Calculated properties

According to DFT-PBEsol, a (001)-oriented surface of BiSeCl in Pnma, #62 (11.2 Å thick film) has an ionization potential of 5.96 eV.